Simulation summary

Calculations on Br1 Cl1 Cs2 I4 Pb1 (I4mm, tetragonal) with DFT (PBEsol) (remark: doubtful: the cell and its end members may not have kept one structure) yield an enthalpy of mixing ΔH_mix from the I4mm end members Cs2PbClBr5 and Cs2PbClI5 of 1.990 meV/atom.